First-principles data

With r2SCAN, we obtain for a Zn atom (bonded to 4 O; 3.44 Å from the defect) at an O vacancy (charge +2; the missing O was bonded to 1 In, 2 Ga and 1 Zn; nearest metals In at 2.2 Å, Zn at 2.4 Å, Ga at 2.5 Å, Ga at 2.8 Å and In at 3.1 Å) in a-InGaZnO4 obtained at a quenching rate of 3 K ps⁻¹ (remark: such values missed their lab check; a learned potential made the glass; the sign means little, as η is near 1) a C_Q(⁶⁷Zn) of 31.5 MHz and an asymmetry parameter η of the electric field gradient tensor of 0.90.
With PBEsol + Boltzmann transport with a constant mean free path, we obtain for Mg3Au (P-3c1, No. 165) (crystal structure from r2SCAN) (remark: not checked against measurements) a Δρ_⊥/ρ_0 (orbital, averaged over three axes, Bλ = 100 T·nm) of 9.7 %, a Δρ_⊥/ρ_0 (orbital, averaged over three axes, Bλ = 1000 T·nm) of 120 %, an orbital Δρ_∥/ρ_0 averaged over three axes at Bℓ = 100 T·nm of 5.3 % and an orbital Δρ_∥/ρ_0 averaged over three axes at Bℓ = 1000 T·nm of 42 %.
Calculations on the elementary step SiH2Br* → SiH2* + Br* over the silicon-terminated (021) facet of C49-phase TiSi2 (axis convention a < c < b) with r2SCAN+rVV10//rev-vdW-DF2 (remark: the same calculation in rev-vdW-DF2 missed its lab check) yield an energy barrier for the surface reaction from the adsorbed initial state of 0.66 eV.
Calculations on the etch step (*O)3Si(CH3) + H2O(g) → (*O)3Si(OH) + CH4(g) (H2O replacing CH3) on hydroxylated α-cristobalite SiO2(101) (4.9 OH/nm², single silanols) (1.63 nm² supercell) with r2SCAN+rVV10 yield a newly formed Si–O bond distance in the product state of 1.63 angstrom.
Calculations on a metal with a share of the trapped electrons at an O vacancy holding one H (charge -1; with two electrons trapped on metals) in a-InGaZnO (In:Ga:Zn = 4:1:1) with HSE06 ΔSCF on r2SCAN geometries (remark: not checked against measurements; a learned potential made the glass; most sites may ionize in a larger cell; some sites aren't minima in HSE06; some sites include a lasting rearrangement of the glass; most sites are probably less stable than at charge +1) yield a site-to-site variation (1σ) in the In 3d core-level shift across the 13 sites where the atom in question is In of 0.24 eV.
With CCSD(T) with measured sublimation enthalpies, we obtain for the reaction Rh(acac)(CO)2(g) + 3 O2(g) → Rh(s) + 3 CO2(g) + 4 CO(g) + 7/2 H2(g) (acac: acetylacetonate) a heat of reaction at 298 K (ΔH) of -10.27 eV.
With HSE06-D3(BJ)//r2SCAN+rVV10, we obtain for the reaction La(NH3)2* + 3 Cl* → La vacancy + LaCl3(NH3)2(g) at a top La atom (originally bonded to 8 Cl) on LaCl3 (10-10) surface (surface unit cell of 1.96 nm²) (remark: not checked against measurements; a state may be metastable) an etch product desorption energy of 4.58 eV.
Calculations on molybdenum at the zirconium position in monoclinic ZrO2 (charge state +2) with r2SCAN (remark: such values missed their lab check) yield an initial-state O 1s core-level shift ΔE_B with respect to the perfect crystal for the atom at 2.3 Å from the defect centre of 0.36 eV, an initial-state O 1s core-level shift ΔE_B with respect to the perfect crystal for the atom at 3.7 Å from the defect centre of 0.31 eV and an initial-state O 1s core-level shift ΔE_B with respect to the perfect crystal for the atom at 4.4 Å from the defect centre of 0.49 eV.
Calculations on interstitial H in non-crystalline In-Ga oxide of metal ratio In:Ga = 1:1 (electron chemical potential at the CBM, ½H2 as the reservoir) with r2SCAN (remark: a learned potential made the glass; not checked against measurements) yield a standard deviation of the formation energy over sites, charge state +1 of 0.24 eV and a standard deviation σ of the site-resolved formation energies at charge -1 (hydridic H only at charge -1) of 0.25 eV.
With r2SCAN+rVV10, we obtain for a surface Ru atom (bonded to 9 Ru, and to Si of the adsorbate; level with the adsorbate-free surface's top heavy atom; one of 3 alike) beside reacted SiCl2 (split into ClSi (on Ru) and Cl (on Ru)) on bare Ru(0001) (coverage 0.99 per nm²) (remark: other products may be lower) a Ru-Ru bond length (min) of 2.59 angstrom, a longest Ru–Ru bond of 2.84 angstrom and a bond length between surface Ru and adsorbate Si of 2.36 angstrom.
Calculations on Ti impurity at the coincidence interface of (110)-oriented Mo and (0001)-oriented Ru (areal solute density 1/1.05 nm⁻², commensurate 15:16 surface cells, θ = 24.7°, ε(Ru) = 3%, 0.9%) with r2SCAN (remark: not checked against measurements; an idealized interface, with no sites tried inside the Ru) yield an impurity segregation energy from substitutional solution in bulk molybdenum, energetically most favourable site (negative if bound) of -0.11 eV.
Calculations on the nitrogen dangling bond with two N–Si back bonds near the interface between SiO2 and Si3N4 (3.7 Å from interface 2 on the amorphous Si3N4 side) with HSE06 (remark: one site in one model; a metastable level; the glass itself may hold the carrier; the defect moves or rebonds away from this site; this method missed its lab check) yield a +2/+1 CTL referenced to the VBM of amorphous Si3N4 of 0.75 eV and a +1/0 CTL referenced to the VBM of amorphous Si3N4 of 0.57 eV.
Calculations on a carbon interstitial defect in β-Ga2O3 (C2/m, No. 12) with HSE06 (remark: a lower state may be missing; the host's gap may be too narrow; this method missed its lab check) yield a (+4/+2) CTL above the VBM of 2.25 eV, a (+4/+2) CTL below the CBM of 1.97 eV, a (+2/0) CTL above the VBM of 3.41 eV and a (+2/0) CTL below the CBM of 0.81 eV.
Calculations on N bound to the Rh vacancy in RhSi (Pnma, No. 62) with r2SCAN (remark: not checked against measurements) yield a log₁₀ c_v for 50% N trapping at 100 °C (c_v in vacancies per host atom) of -29.7, a log₁₀ c_v for 50% N trapping at 400 °C (c_v in vacancies per host atom) of -16.6 and a log₁₀ c_v for 50% N trapping at 800 °C (c_v in vacancies per host atom) of -10.6.
With spin-polarized r2SCAN+rVV10 on geometries relaxed without spin, we obtain for a shorted capacitor of tetragonal (P4mm) BaTiO3 (001) between TiN(001) electrodes (16 cation planes thick, ending in TiO2 below and BaO above, rock-salt TiN strained to fit the film, abrupt single-domain model, polarized toward the top interface) (remark: the same calculation in HSE06 missed its lab check; the electrode is strained by up to 6.1%; carriers spilled into the film in r2SCAN+rVV10, so barriers and fields reflect a pinned band edge, not the interface) a Schottky barrier for electrons Φ_Bn (P away from the contact) of -0.02 eV, an electron SBH at the interface on the head side of the polarization vector of -0.21 eV, a hole barrier Φ_h at the interface with negative bound polarization charge of 2.24 eV and a hole Schottky barrier height with polarization pointing toward the interface of 2.43 eV.
With transition-state theory on rev-vdW-DF2//r2SCAN+rVV10, we obtain for the reaction aniline → NHPh* + H* (by N-H scission) on clean Mo(110) surface (cell footprint 1.12 nm², gas pressure set to 10 Pa) (remark: this method missed its lab check on sticking probabilities; assumes that the H is carried off) a log₁₀ of the net reaction rate per surface site (s⁻¹) at 150 °C, side reactions ignored of 4.2, a log₁₀ of the net reaction rate per surface site (s⁻¹) at 250 °C, side reactions ignored of 4.4, a log₁₀ of the net reaction rate per surface site (s⁻¹) at 350 °C, side reactions ignored of 4.3 and a log₁₀ of the net reaction rate per surface site (s⁻¹) at 450 °C, side reactions ignored of 4.3.
Calculations on the reaction O-H* + MoO2Cl2 → O-MoO2Cl* + HCl at a full inhibitor layer of 1,2-ethanedithiol (bound by ethanedithiol + OH* → C2H5S2* + H2O; 2.7 per nm²), less one molecule per cell, on amorphous Al2O3 surface with an OH density of 7.2 nm⁻² (cell footprint 1.11 nm², gas pressure set to 10 Pa) with transition-state theory on optB88-vdW//r2SCAN+rVV10 (remark: not checked against measurements; one patch of a glass that a learned potential made; the slab has a lower form; with estimated vibrations) yield a log10 of the rate constant from the adsorbed state in s⁻¹ at 400 °C of 5.0.
Calculations on arsenic substituted for silicon at the coincidence interface between silicon-terminated CoSi2(111) and ruthenium (0001) (most stable site, solute coverage 1 per 0.86 nm², surface-cell ratio 7:13, rotation angle 5.2°, Ru strain 2% and 2%) with r2SCAN (remark: an idealized interface, with no sites tried inside the Ru) yield a minimum As-Co distance from the solute of 2.31 angstrom, a minimum As-Ru distance from the solute of 2.47 angstrom, a minimum As-Si distance from the solute of 2.80 angstrom, a Bader charge on the As solute atom of -0.13 e and an atomic volume of the As solute (Voronoi) of 13.6 Å^3.
With scalar-relativistic PBE0, we obtain for the Ba–Pb pair (neutral atoms, isolated) (lowest-energy state found, zero impact parameter, as a function of c.m. collision energy) (remark: not checked against measurements) a minimum internuclear distance at a collision energy of 300 eV of 1.061 angstrom, a minimum internuclear distance at a collision energy of 1000 eV of 0.794 angstrom and a minimum internuclear distance at a collision energy of 3000 eV of 0.582 angstrom.
With r2SCAN, we obtain for Mo substituting for Al at the Σ3 (112)[1-10] symmetric tilt grain boundary in CsCl-type NiAl (most stable site, one solute atom per 0.80 nm²) a minimum Mo-Ni distance from the solute of 2.48 angstrom, a minimum Mo-Al distance from the solute of 2.54 angstrom, a Bader charge on the Mo solute atom of 0.03 e, a Hirshfeld magnetic moment of the Mo solute of 0.00 μ_B and an atomic volume of the Mo solute (Voronoi) of 12.5 Å^3.
Calculations on magnesium at the tin position in rutile SnO2 (P42/mnm, No. 136) (charge +1, spin 3/2, about Cs symmetry, nucleus: Sn with 6 O at 2.01 to 2.16 Å, 2.16 Å from the atom with the most spin, mean of 2 alike) with DD-PBE0 on HSE06 geometries (remark: a lower, rearranged state exists; the ground state is unsure; the isotropic part lacks core polarization) yield an a_iso(¹¹⁹Sn) of 48.2 MHz and a ¹¹⁹Sn dipolar hyperfine coupling T (A∥ = a_iso + 2T) of 1.78 MHz.
With r2SCAN + one-dimensional multiphonon theory with HSE06 coupling, we obtain for a nickel substitutional in Si (N↑ − N↓ equivalent to 1 μB at q = +1 and 0 μB at q = 0) (remark: the spin is unsure; near or past the s-wave limit, so it only shows fast capture; such values missed their lab check badly, and real capture can be far faster) a direct non-radiative multiphonon capture cross-section for holes at 300 K, defect initially in charge state 0 of 7.3e-14 cm².
With ωB97M-V//ωB97X-D3(BJ), we obtain for the gas-phase dissociative electron attachment e⁻ + Zr(NMe2)(OH) → Zr(NMe2) + OH⁻ (remark: not checked against measurements; a ground state's spin is unsure; spin-contaminated) a thermochemical threshold E_th(0 K) of 3.73 eV.
Calculations on the etch step XeF2(g) → F (on 2 Cu) + XeF (on 2 Cu) (XeF2 breaking its Xe-F bond) on clean Cu(110) surface (surface unit cell of 1.08 nm²) with r2SCAN+rVV10 (remark: not checked against measurements) yield an energy change from the separated reactants to the product of -2.89 eV.